{"compound": "Hf3O3N2", "space_group": "No. 8", "system": "sulfur atom occupying a nitrogen lattice site (S_N), 2a site at x = 0.62, y = 0, z = 0.69, growth conditions giving the lowest defect formation energy", "method": "r2SCAN with HSE06 band edges", "charge-state +1 formation energy (E_F at the VB maximum) [eV]": -0.41}
{"compound": "Sc4FeRh3", "space_group": "I4/mmm", "method": "r²SCAN", "heat of formation [eV atom⁻¹]": -0.77}
{"compound": "Ca2IrAl3", "space_group": "No. 166", "method": "r²SCAN", "Ir quadrupolar coupling magnitude [MHz]": 18.1, "Ir NQR frequency ν_NQR (highest line) [MHz]": 9.07}
{"compound": "MgIn5", "space_group": "No. 65", "method": "r²SCAN", "ΔE_hull [meV/atom]": 26}
{"compound": "I41md TaP(001) on I41/a CaMoO4(001)", "method": "r2SCAN+rVV10", "dipole-induced potential shift at the interface [eV]": 0.37}
{"compound": "InNpI4", "space_group": "No. 15", "method": "r2SCAN+rVV10", "ΔE_hull [meV/atom]": 65}
{"compound": "La4RuIr2", "space_group": "No. 12", "method": "r²SCAN", "V_zz(Ir) [×10²¹ V/m²]": -32.4, "Ir-site field-gradient asymmetry parameter": 0.64}
{"compound": "lithium nitridotungstate (Li6WN4)", "space_group": "No. 137", "system": "electrons in the conduction band", "method": "HSE06 + spin-orbit coupling", "peak thermoelectric power factor per relaxation time at 300 K [×10¹⁰ W/(m K² s)]": 17, "peak thermoelectric power factor per relaxation time at 600 K [×10¹⁰ W/(m K² s)]": 38, "peak thermoelectric power factor per relaxation time at 900 K [×10¹⁰ W/(m K² s)]": 49}